Computed values

Cu(111) with adsorbed CF3I and no other surface species or termination layer, coverage 1.14 per nm², intact by r2SCAN+rVV10 -> shortest adsorbate–surface I–Cu distance 2.67 Å, largest change in d(I–C) from the free to the adsorbed molecule 0.163 Å, largest change in d(C–F) from the free to the adsorbed molecule -0.002 Å